Simulation summary

Q: What does r2SCAN give for Ag7Al3 (C2/m)?
A: The distance from aluminum to the closest atom in its first coordination shell is 2.768 Å and the largest Al–ligand distance in the first coordination shell is 2.966 Å.

Q: What does r2SCAN+rVV10 give for Co3FeSe4S4 (#12)?
A: The DOS near EF (about ±0.4 eV) is 0.582 states/eV per atom, the spin polarization near EF is -8.86 % and the largest on-site spin moment is 2.297 μ_B.

Task: estimate the MVS result for PbGe3C2 (#156) (lattice fixed to that of SnGe3C2).
Answer: calculated bandgap energy 0.00 eV

Task: estimate the HSE12s result for RhPtCuAl6 (#99).
Answer: DOS near EF (about ±0.2 eV) 0.340 states/eV per atom

Task: estimate the HSE06 result for Cd4Sb2Se (#139) (lattice fixed to that of Cd4Sb2S).
Answer: calculated bandgap energy 0.00 eV

Q: What does r2SCAN give for W3MoSi8 (#65) (+2.4% equibiaxial strain in (010))?
A: The cell volume per atom is 14.0 A^3/atom.

Q: What does mBEEF give for Mn3Pd4In (#139) (remark: not the ground state; doubtful: it includes the strain energy of another functional's geometry)?
A: The formation enthalpy is -0.54 eV per atom.

Q: What does PBEsol give for Bi2InS4I (#12) (+3% equibiaxial strain in (001))?
A: The calculated direct gap Eg,dir is 1.481 eV.